First-principles data

Calculations on calcium gold arsenide (CaAuAs) (P63mc) with AM05 (remark: doubtful: it includes the strain energy of another functional's geometry) yield a formation energy from the elements of -0.85 eV atom⁻¹. With GGA-PBEsol, we obtain for ScSbTe (P4/nmm) a formation energy from the elements of -0.83 eV atom⁻¹. With HSE, we obtain for ordered Mg0.8Zn0.2S0.8Te0.2 (Imm2) a formation energy from the elements of -1.30 eV atom⁻¹. Calculations on PbCdSSe (R3m) with r²SCAN yield a formation energy from the elements of -0.68 eV atom⁻¹. With PET-OMAD-S (machine-learned potential), we obtain for Li2MgPbSe3S (P1) a formation energy from the elements of -0.83 eV atom⁻¹. With r²SCAN, we obtain for lead oxide (Pb2O3) (R-3) (remark: doubtful: it relaxed to a cell whose proportions differ from the given one's by over 8%) a formation energy from the elements of -1.08 eV atom⁻¹. Measurements on Pb2O3 (P21/c) find a formation enthalpy of -491.7 kJ/mol, or -1.019 eV/atom (298 K). Calculations on ordered In2.5Ga0.5P2Bi (P3m1) with PET-MAD-S 1.6 (machine-learned potential) yield a formation energy from the elements of -0.19 eV atom⁻¹. Calculations on HfPt6Ga intermetallic (P4/mmm) with HSE (remark: doubtful: it includes the strain energy of another functional's geometry) yield a formation energy from the elements of -0.94 eV atom⁻¹. Calculations on MgGeP2O8 (C2/m) with r²SCAN+D3(BJ)-ATM yield a formation energy from the elements of -2.41 eV atom⁻¹. With r²SCAN, we obtain for Cs5AuS2Se (P4/mmm) a formation energy from the elements of -1.05 eV atom⁻¹. Calculations on ordered TiAuIn1.5Ga0.5 (Fmmm) with r²SCAN+SOC yield a formation energy from the elements of -0.30 eV atom⁻¹. With PET-MAD-S 1.6+D3(BJ) (machine-learned potential), we obtain for Be2Zn2Se3S (Cm) a formation energy from the elements of -0.94 eV atom⁻¹.